Relaxed structures from a DFT study of O on Sb's site at the Al core of the 90° Shockley partial in AlSb (F-43m)

They can include metastable forms and reference structures, such as a clean host or a free molecule. Learned potentials proposed many of the starting structures, and made any amorphous part.

The defect in the dipole's cell (Al288OSb287, charge -1), relaxed in r2SCAN:
576
Lattice="21.3824 -21.4636 0.0156 23.9224 21.4636 -0.0279 0 0 17.4789" pbc="T T T"
Sb 22.252 -18.341 0.028
Al 24.749 -17.44 0.028
Sb 24.635 -14.767 0.018
Sb 17.067 -14.739 0.03
Al 19.596 -13.85 0.027
Al 27.127 -13.852 0.022
Sb 11.956 -11.157 0.044
Sb 19.562 -11.166 0.024
Sb 27.082 -11.192 0.012
Al 22.09 -10.28 0.016
Al 14.477 -10.199 0.045
Sb 29.583 -7.683 0.001
Sb 22.124 -7.601 0.018
Al 32.088 -6.845 0.022
Al 9.371 -6.668 0.032
Al 17.081 -6.676 0.027
Al 24.651 -6.706 0.01
Sb 32.119 -4.212 0.02
Sb 39.429 -4.055 0.046
Sb 9.282 -3.992 0.042
Sb 17.221 -4 0.015
Sb 24.772 -4.028 0.011
Al 4.188 -3.12 0.033
Al 19.78 -3.111 0.02
Al 27.3 -3.121 0.001
Sb 34.181 -0.66 0.01
Sb 41.56 -0.452 0.018
Al 8.587 0.445 0
Al 1.24 0.451 0.032
Al 22.604 0.461 0.029
Sb 23.007 3.12 0.012
Sb 38.578 3.084 0.03
Al 25.561 4.024 0.008
Al 41.092 4.035 0.013
Al 18.201 4.139 -0.001
Sb 33.335 6.623 0.028
Sb 25.688 6.704 0.007
Sb 18.23 6.781 0.004
Al 20.729 7.647 0
Al 28.232 7.59 0.011
Al 35.872 7.58 0.021
Sb 13.224 10.248 -0.014
Sb 20.737 10.309 0.007
Sb 28.27 10.276 0.009
Al 15.722 11.141 0.022
Al 23.242 11.202 0.001
Al 30.804 11.172 0.021
Sb 23.193 13.874 0.001
Sb 30.773 13.86 0.01
Al 18.158 14.742 0.015
Al 25.705 14.765 0.001
Sb 25.594 17.441 -0.004
Al 20.516 18.34 0.007
Sb 14.5 -7.473 0.055
Al 34.575 -3.259 0.092
Sb 3.795 -0.453 0.087
Sb 20.031 -0.44 0.078
Al 38.983 0.395 0.131
Al 15.175 0.762 0.051
Al 33.318 3.895 0.058
Sb 15.682 13.798 0.054
Al 12.678 1.227 0.17
Al 15.936 -3.041 2.148
Al 26.415 0.459 2.142
Sb 11.968 3.036 2.07
Al 9.495 7.602 2.14
Sb 18.488 -18.322 2.212
Al 20.996 -17.423 2.212
Sb 28.389 -14.766 2.187
Sb 20.875 -14.747 2.206
Al 15.751 -13.875 2.214
Al 23.387 -13.858 2.201
Sb 15.747 -11.163 2.209
Sb 23.344 -11.183 2.198
Sb 30.845 -11.209 2.176
Al 33.361 -10.364 2.186
Al 18.29 -10.271 2.211
Al 25.855 -10.288 2.197
Al 10.699 -10.205 2.231
Sb 33.345 -7.725 2.187
Sb 18.33 -7.579 2.217
Sb 25.876 -7.617 2.194
Sb 10.705 -7.471 2.231
Al 35.812 -6.766 2.25
Al 20.876 -6.7 2.204
Al 28.391 -6.74 2.185
Al 13.215 -6.453 2.224
Sb 28.482 -4.066 2.183
Sb 5.521 -3.99 2.227
Sb 21 -4.019 2.213
Sb 13.276 -3.653 2.177
Al 30.992 -3.181 2.181
Al 23.546 -3.118 2.194
Al 38.215 -3.053 2.224
Sb 31.325 -0.511 2.166
Sb 37.569 -0.472 2.212
Sb 23.848 -0.447 2.194
Al 42.81 0.468 2.174
Sb 4.632 3.115 2.192
Sb 19.25 3.112 2.208
Sb 26.831 3.123 2.183
Al 37.199 3.886 2.214
Al 7.112 4.031 2.173
Al 21.781 4.019 2.202
Al 29.426 3.987 2.18
Al 14.39 4.101 2.167
Sb 37.14 6.618 2.197
Sb 14.459 6.749 2.186
Sb 21.916 6.697 2.191
Sb 29.512 6.685 2.189
Al 16.964 7.605 2.193
Al 24.439 7.609 2.191
Al 32.075 7.556 2.22
Sb 16.972 10.262 2.2
Sb 24.485 10.29 2.19
Sb 32.102 10.279 2.205
Al 19.467 11.174 2.191
Al 27.01 11.194 2.192
Sb 19.422 13.842 2.189
Sb 26.987 13.877 2.19
Al 21.916 14.751 2.186
Al 29.514 14.792 2.201
Sb 21.8 17.421 2.177
Al 24.29 18.329 2.176
Sb 23.953 21.002 2.177
Sb 35.782 -4.107 2.3
Al 8.058 -3.044 2.285
Sb 16.109 -0.386 2.303
Al 5.105 0.46 2.251
Al 18.748 0.469 2.264
Sb 34.574 2.978 2.273
Sb 7.715 -0.379 2.36
Al 33.948 0.334 2.43
Al 39.06 0.419 4.198
Sb 32.092 -4.264 4.343
Al 30.078 0.431 4.279
Sb 15.431 2.942 4.337
Al 10.789 4.054 4.301
Sb 10.761 6.715 4.3
Sb 22.266 -18.334 4.393
Al 24.764 -17.434 4.388
Sb 24.639 -14.764 4.383
Sb 17.077 -14.74 4.39
Al 19.603 -13.852 4.389
Al 27.142 -13.879 4.373
Sb 11.958 -11.174 4.401
Sb 19.57 -11.171 4.387
Sb 27.088 -11.213 4.374
Al 22.095 -10.284 4.383
Al 29.594 -10.344 4.363
Al 14.479 -10.21 4.379
Sb 29.582 -7.692 4.368
Sb 22.13 -7.607 4.382
Sb 14.503 -7.483 4.364
Al 32.099 -6.893 4.365
Al 24.651 -6.708 4.377
Al 17.069 -6.632 4.392
Al 9.499 -6.43 4.415
Sb 39.469 -4.06 4.368
Sb 24.771 -4.034 4.374
Sb 17.141 -3.939 4.397
Sb 9.628 -3.647 4.432
Al 4.158 -3.136 4.394
Al 19.734 -3.106 4.387
Al 27.297 -3.142 4.364
Sb 3.798 -0.464 4.376
Sb 27.56 -0.468 4.352
Sb 20.02 -0.435 4.422
Sb 41.62 -0.449 4.356
Al 1.266 0.46 4.368
Al 22.61 0.464 4.38
Sb 8.33 3.136 4.364
Sb 23.025 3.124 4.375
Sb 30.669 3.071 4.387
Sb 38.597 3.093 4.378
Al 17.952 3.939 4.372
Al 25.576 4.035 4.362
Al 41.108 4.04 4.363
Sb 18.135 6.631 4.373
Sb 33.332 6.611 4.423
Sb 25.708 6.721 4.368
Al 13.239 7.633 4.362
Al 20.648 7.563 4.37
Al 28.252 7.624 4.365
Al 35.874 7.566 4.38
Sb 20.7 10.243 4.368
Sb 13.221 10.277 4.37
Sb 28.31 10.323 4.37
Al 15.728 11.143 4.38
Al 23.208 11.164 4.372
Al 30.851 11.257 4.377
Sb 15.699 13.796 4.391
Sb 23.175 13.843 4.369
Sb 30.881 13.982 4.376
Al 18.176 14.739 4.372
Al 25.685 14.746 4.37
Sb 25.572 17.422 4.363
Al 20.551 18.341 4.363
Al 34.525 -3.308 4.52
Al 12.409 -2.44 4.476
Al 14.646 0.196 4.542
Al 33.315 3.883 4.453
Al 9.069 0.535 4.561
O 12.922 -0.616 4.733
Sb 34.076 -0.685 5.008
Al 11.539 0.336 5.616
Sb 31.422 -0.663 6.296
Sb 11.989 2.972 6.403
Sb 30.851 -11.215 6.542
Al 13.243 -6.555 6.547
Al 30.984 -3.287 6.518
Sb 38.004 -0.479 6.46
Sb 7.506 -0.412 6.549
Sb 23.866 -0.449 6.546
Al 26.407 0.475 6.539
Al 42.843 0.475 6.527
Sb 19.234 3.109 6.55
Al 7.117 4.043 6.548
Al 14.413 4.038 6.511
Al 21.772 4.015 6.547
Al 29.39 4.023 6.54
Sb 14.445 6.699 6.533
Al 9.51 7.586 6.496
Sb 19.433 13.818 6.542
Al 29.503 14.772 6.55
Sb 21.815 17.423 6.546
Sb 24.008 21.018 6.545
Sb 18.48 -18.321 6.582
Al 20.997 -17.428 6.58
Sb 20.873 -14.75 6.577
Sb 28.393 -14.755 6.558
Al 23.388 -13.863 6.571
Al 15.796 -13.83 6.571
Sb 23.343 -11.187 6.569
Sb 15.767 -11.134 6.558
Al 18.307 -10.259 6.566
Al 25.855 -10.295 6.556
Al 33.352 -10.333 6.569
Al 10.697 -10.22 6.58
Sb 33.343 -7.686 6.574
Sb 18.344 -7.575 6.558
Sb 25.873 -7.625 6.56
Sb 10.707 -7.495 6.583
Al 28.392 -6.765 6.557
Al 35.85 -6.837 6.606
Al 20.886 -6.697 6.563
Sb 35.823 -4.19 6.646
Sb 28.465 -4.098 6.553
Sb 5.496 -4.015 6.567
Sb 21.011 -4.02 6.553
Sb 13.334 -3.822 6.602
Al 38.241 -3.164 6.552
Al 23.556 -3.118 6.555
Al 8.017 -3.05 6.551
Al 4.983 0.462 6.56
Al 18.729 0.467 6.592
Sb 4.631 3.129 6.553
Sb 26.814 3.136 6.552
Al 37.301 4.008 6.57
Sb 21.912 6.694 6.552
Sb 29.497 6.711 6.556
Sb 37.196 6.703 6.563
Al 16.946 7.585 6.551
Al 24.438 7.6 6.55
Al 32.054 7.589 6.573
Sb 16.966 10.247 6.559
Sb 24.482 10.281 6.554
Sb 32.091 10.297 6.564
Al 19.466 11.152 6.55
Al 27.007 11.18 6.554
Sb 26.979 13.863 6.552
Al 21.922 14.748 6.554
Al 24.305 18.337 6.551
Al 15.945 -3.055 6.658
Sb 16.083 -0.381 6.737
Sb 34.76 3.068 6.654
Al 35.54 0.475 6.9
Sb 11.202 -0.463 8.257
Sb 27.739 -0.455 8.649
Al 30.344 0.441 8.587
Al 10.792 3.999 8.606
Al 27.145 -13.835 8.73
Sb 27.106 -11.17 8.74
Al 29.624 -10.312 8.731
Al 14.491 -10.239 8.744
Sb 29.634 -7.641 8.743
Sb 14.529 -7.535 8.715
Al 24.656 -6.7 8.744
Sb 32.199 -4.085 8.747
Sb 39.482 -4.117 8.72
Sb 24.783 -4.02 8.74
Al 27.318 -3.12 8.73
Al 11.801 -3.041 8.705
Sb 20.105 -0.452 8.706
Sb 41.671 -0.46 8.721
Al 8.71 0.43 8.745
Al 39.151 0.435 8.653
Al 22.654 0.462 8.721
Sb 8.323 3.105 8.727
Sb 23.015 3.126 8.734
Sb 30.702 3.104 8.697
Sb 15.639 3.255 8.733
Al 25.565 4.03 8.737
Al 41.114 4.044 8.746
Al 18.125 4.093 8.747
Sb 10.748 6.67 8.66
Sb 18.207 6.746 8.74
Sb 25.689 6.708 8.741
Al 13.227 7.593 8.714
Al 20.708 7.629 8.741
Al 28.232 7.591 8.748
Al 35.875 7.583 8.743
Sb 13.219 10.242 8.722
Sb 20.727 10.296 8.742
Sb 28.267 10.277 8.746
Al 15.726 11.114 8.749
Al 23.236 11.193 8.74
Sb 23.194 13.867 8.741
Sb 30.773 13.861 8.745
Al 18.187 14.686 8.728
Al 25.706 14.763 8.74
Sb 25.599 17.44 8.737
Al 20.554 18.32 8.732
Sb 22.272 -18.334 8.764
Al 24.771 -17.433 8.757
Sb 24.652 -14.757 8.753
Sb 17.071 -14.734 8.764
Al 19.601 -13.846 8.76
Sb 11.958 -11.162 8.769
Sb 19.564 -11.162 8.757
Al 22.093 -10.275 8.752
Sb 22.129 -7.595 8.752
Al 32.143 -6.758 8.752
Al 9.37 -6.667 8.777
Al 17.095 -6.695 8.755
Sb 9.281 -3.992 8.772
Sb 17.248 -4.023 8.773
Al 4.193 -3.12 8.763
Al 19.801 -3.119 8.753
Sb 3.854 -0.446 8.793
Al 1.294 0.46 8.772
Sb 38.594 3.089 8.762
Al 33.318 3.944 8.778
Sb 33.331 6.654 8.753
Al 30.801 11.173 8.754
Sb 15.701 13.767 8.777
Al 34.728 -3.291 8.884
Al 15.093 0.669 9.058
Sb 35.272 -0.677 9.342
Al 12.75 0.631 10.133
Sb 37.859 -0.654 10.717
Sb 13.331 -3.91 10.814
Sb 11.961 3.128 10.821
Al 21.007 -17.417 10.946
Sb 20.878 -14.741 10.943
Sb 28.381 -14.727 10.909
Al 15.752 -13.877 10.949
Al 23.391 -13.851 10.934
Sb 15.745 -11.167 10.941
Sb 23.347 -11.175 10.935
Sb 30.851 -11.236 10.908
Al 33.352 -10.361 10.917
Al 18.292 -10.281 10.948
Al 25.861 -10.279 10.927
Sb 33.336 -7.717 10.924
Sb 25.885 -7.606 10.929
Al 20.88 -6.7 10.939
Al 28.404 -6.725 10.921
Al 13.26 -6.609 10.888
Sb 21.023 -4.018 10.945
Sb 28.501 -4.047 10.919
Al 38.263 -3.294 10.926
Al 31.02 -3.173 10.932
Al 15.971 -3.072 10.92
Al 23.57 -3.112 10.929
Sb 31.313 -0.494 10.854
Sb 23.915 -0.444 10.896
Al 26.497 0.452 10.867
Al 42.809 0.481 10.92
Sb 4.627 3.114 10.93
Sb 19.304 3.127 10.927
Sb 26.844 3.121 10.909
Al 37.182 3.893 10.934
Al 21.815 4.038 10.93
Al 29.434 3.974 10.923
Al 7.083 4.084 10.877
Al 14.395 4.147 10.888
Sb 37.135 6.621 10.926
Sb 21.931 6.714 10.928
Sb 29.512 6.673 10.923
Sb 14.464 6.785 10.919
Al 9.514 7.563 10.858
Al 16.975 7.616 10.927
Al 24.45 7.615 10.93
Sb 16.98 10.267 10.938
Sb 24.486 10.294 10.93
Sb 32.091 10.271 10.938
Al 19.475 11.175 10.931
Al 27.01 11.19 10.932
Sb 19.428 13.841 10.934
Sb 26.98 13.873 10.932
Al 21.922 14.749 10.927
Al 29.505 14.779 10.936
Sb 21.803 17.422 10.924
Al 24.293 18.333 10.917
Sb 23.956 21.009 10.905
Sb 18.493 -18.312 10.952
Al 10.694 -10.235 10.963
Sb 18.336 -7.592 10.954
Sb 10.707 -7.52 10.957
Al 35.84 -6.88 11.002
Sb 5.496 -4.001 10.965
Al 8.023 -3.059 10.993
Sb 16.556 -0.453 10.973
Al 5.111 0.457 10.978
Al 19.042 0.455 10.954
Sb 34.532 3.047 11.01
Al 32.066 7.56 10.954
Sb 35.813 -4.241 11.085
Sb 7.71 -0.383 11.078
Al 33.802 0.448 11.221
Sb 12.798 -0.436 12.651
Al 12.159 -3.017 13.048
Sb 41.501 -0.451 13.043
Al 10.756 4.048 13.044
Sb 22.258 -18.333 13.134
Al 24.756 -17.43 13.125
Sb 24.635 -14.76 13.12
Sb 17.061 -14.739 13.137
Al 19.596 -13.858 13.13
Al 27.134 -13.863 13.108
Sb 11.96 -11.183 13.14
Sb 19.564 -11.175 13.131
Sb 27.086 -11.199 13.111
Al 22.091 -10.282 13.123
Al 29.598 -10.344 13.091
Al 14.486 -10.228 13.127
Sb 29.585 -7.686 13.103
Sb 22.126 -7.602 13.124
Sb 14.508 -7.518 13.11
Al 32.099 -6.869 13.108
Al 17.074 -6.665 13.136
Al 24.652 -6.703 13.116
Al 9.451 -6.548 13.146
Sb 32.108 -4.233 13.102
Sb 17.181 -3.978 13.14
Sb 24.782 -4.025 13.115
Al 4.143 -3.135 13.135
Al 19.772 -3.107 13.126
Al 27.31 -3.126 13.109
Sb 3.763 -0.464 13.095
Sb 27.616 -0.456 13.108
Al 15.284 0.444 13.109
Al 30.183 0.397 13.099
Al 38.899 0.444 13.052
Al 1.231 0.458 13.113
Al 22.728 0.458 13.12
Sb 15.57 3.124 13.051
Sb 23.058 3.128 13.104
Sb 30.673 3.066 13.136
Sb 38.559 3.115 13.11
Sb 8.24 3.265 13.109
Al 18.074 4.025 13.102
Al 25.6 4.029 13.102
Al 41.099 4.035 13.102
Sb 10.756 6.711 13.057
Sb 18.181 6.695 13.112
Sb 25.715 6.713 13.106
Al 13.231 7.643 13.097
Al 20.687 7.603 13.113
Al 28.256 7.603 13.108
Al 35.873 7.564 13.122
Sb 13.215 10.284 13.104
Sb 20.712 10.276 13.118
Sb 28.298 10.298 13.11
Al 15.734 11.116 13.13
Al 23.22 11.18 13.116
Al 30.834 11.214 13.12
Sb 23.173 13.855 13.117
Sb 30.84 13.924 13.114
Al 18.178 14.716 13.128
Al 25.684 14.75 13.113
Sb 25.559 17.425 13.11
Al 20.538 18.342 13.103
Sb 39.467 -4.081 13.161
Sb 9.482 -3.812 13.153
Al 34.555 -3.291 13.242
Sb 20.181 -0.449 13.168
Al 33.292 3.934 13.209
Sb 33.322 6.643 13.163
Sb 15.709 13.758 13.164
Al 8.753 0.669 13.354
Sb 34.122 -0.675 13.591
Al 11.108 0.594 14.387
Sb 31.474 -0.654 15.197
Al 9.493 7.599 15.236
Sb 18.458 -18.327 15.322
Al 20.981 -17.436 15.32
Sb 20.863 -14.757 15.318
Sb 28.367 -14.717 15.313
Al 23.38 -13.868 15.31
Al 15.79 -13.816 15.329
Sb 23.336 -11.19 15.308
Sb 30.841 -11.209 15.28
Sb 15.756 -11.114 15.328
Al 18.304 -10.26 15.316
Al 25.849 -10.299 15.3
Al 33.348 -10.341 15.306
Al 10.696 -10.239 15.325
Sb 33.327 -7.698 15.313
Sb 18.339 -7.578 15.316
Sb 25.867 -7.627 15.301
Sb 10.709 -7.523 15.326
Al 28.384 -6.759 15.292
Al 20.882 -6.694 15.312
Al 13.256 -6.593 15.315
Sb 28.461 -4.089 15.297
Sb 5.471 -4.034 15.31
Sb 21.016 -4.016 15.309
Sb 13.325 -3.885 15.322
Al 30.984 -3.276 15.296
Al 38.191 -3.17 15.332
Al 7.98 -3.067 15.314
Al 15.943 -3.053 15.343
Al 23.562 -3.116 15.302
Sb 37.923 -0.491 15.316
Sb 7.343 -0.448 15.328
Sb 23.873 -0.447 15.335
Al 4.864 0.45 15.32
Al 18.894 0.462 15.331
Al 26.42 0.464 15.305
Al 42.72 0.456 15.277
Sb 4.597 3.126 15.302
Sb 11.981 3.074 15.272
Sb 19.295 3.123 15.286
Sb 26.817 3.128 15.303
Al 21.817 4.024 15.284
Al 29.398 4.003 15.305
Al 37.277 4.02 15.333
Al 7.057 4.096 15.315
Al 14.455 4.075 15.251
Sb 14.454 6.731 15.267
Sb 21.933 6.703 15.292
Sb 29.499 6.694 15.303
Sb 37.194 6.713 15.31
Al 16.962 7.603 15.295
Al 24.454 7.602 15.291
Al 32.053 7.578 15.335
Sb 16.972 10.26 15.318
Sb 24.486 10.282 15.295
Sb 32.088 10.284 15.312
Al 19.469 11.174 15.304
Al 27.009 11.173 15.295
Sb 19.422 13.842 15.317
Sb 26.97 13.854 15.293
Al 21.913 14.764 15.3
Al 29.493 14.753 15.293
Sb 21.792 17.441 15.3
Al 24.286 18.345 15.296
Sb 23.926 21.021 15.276
Al 35.829 -6.836 15.352
Sb 35.778 -4.195 15.398
Sb 16.319 -0.389 15.4
Sb 34.744 3.094 15.367
Al 35.453 0.488 15.523
Sb 10.984 -0.557 16.851
Al 11.807 -3.042 17.41
Sb 27.68 -0.457 17.449
Al 30.285 0.399 17.39
Al 10.76 4.105 17.433
Sb 10.735 6.75 17.424
Al 29.594 -10.338 17.471
Sb 8.316 3.127 17.451
Sb 30.694 3.073 17.464
Sb 15.717 3.344 17.469
Al 13.241 7.601 17.462
